Simulation summary

Within RPBE on r2SCAN geometries, Sn in solid solution in tantalum nitride TaN in P-6m2, No. 187 (rich limits set by the pure elements or spontaneous vacancies, ignoring other compounds) (remark: the same calculation in r2SCAN missed its lab check; may not be converged with the cell's size; this route is in doubt) is found to have a Q (V_N mechanism, equilibrium, Ta-rich, from the most stable site) of 10.24 eV and an activation energy for N-vacancy-mediated diffusion at equilibrium under N-rich conditions, referenced to the most stable site of 15.91 eV.